DFT results

Calculations on MgMn₅O₈ [I4̄m2, no. 119] with HSE yield a free path beyond which half of the heat is carried at 300 K by the Boltzmann equation in HSE06 of 78.7 nm and a share of the heat-carrying phonons' scattering that is by four-phonon collisions at 300 K by the Boltzmann equation in HSE06 of 5.1 %. With HSE, we obtain for GdTa3O9 [P21/m] a free path beyond which half of the heat is carried at 300 K by the Boltzmann equation in HSE06 of 11.7 nm and a share of the heat-carrying phonons' scattering that is by four-phonon collisions at 300 K by the Boltzmann equation in HSE06 of 7.0 %. Calculations on Gd₂H₄S [R3̄m, no. 166] with HSE yield a free path beyond which half of the heat is carried at 300 K by the Boltzmann equation in HSE06 of 42.4 nm and a share of the heat-carrying phonons' scattering that is by four-phonon collisions at 300 K by the Boltzmann equation in HSE06 of 4.5 %. With HSE, we obtain for CuCr2O4 [I41/amd] a free path beyond which half of the heat is carried at 300 K by the Boltzmann equation in HSE06 of 17.6 nm, a share of the heat-carrying phonons' scattering that is by four-phonon collisions at 300 K by the Boltzmann equation in HSE06 of 7.0 % and a rise in the lattice thermal conductivity in HSE06 at 300 K with one isotope of each element of 0.6 %. With HSE, we obtain for CaTi₂O₄ [Cmcm, no. 63] a free path beyond which half of the heat is carried at 300 K by the Boltzmann equation in HSE06 of 36.1 nm and a share of the heat-carrying phonons' scattering that is by four-phonon collisions at 300 K by the Boltzmann equation in HSE06 of 7.3 %. With HSE, we obtain for beta-CrAsO₄ a free path beyond which half of the heat is carried at 300 K by the Boltzmann equation in HSE06 of 72.3 nm and a share of the heat-carrying phonons' scattering that is by four-phonon collisions at 300 K by the Boltzmann equation in HSE06 of 3.1 %. With HSE, we obtain for AlVO₃ [R3̄, no. 148] a free path beyond which half of the heat is carried at 300 K by the Boltzmann equation in HSE06 of 48.0 nm and a share of the heat-carrying phonons' scattering that is by four-phonon collisions at 300 K by the Boltzmann equation in HSE06 of 2.6 %. Calculations on Cu₂GaTe₃ [Cc, no. 9] with HSE yield a free path beyond which half of the heat is carried at 300 K by the Boltzmann equation in HSE06 of 135.0 nm and a share of the heat-carrying phonons' scattering that is by four-phonon collisions at 300 K by the Boltzmann equation in HSE06 of 18.5 %.